DFT results

r2SCAN on r2SCAN+rVV10 geometries predicts that a surface Ru atom (bonded to 9 Ru, and to Br of the adsorbate; level with the adsorbate-free surface's top heavy atom; one of 4 alike) beside intact adsorbed TiBr4 on clean Ru(0001) (surface coverage 0.99 nm⁻²) (remark: partly dissociated, with a bond stretched by over 18%) has a Bader charge of Ru (ground state) of 0.03 e, a Bader charge of Ru (with the core hole, counting its charge) of -0.24 e and a range of the initial-state Ru 3d5/2 shifts over the like atoms (highest less lowest) of 0.06 eV.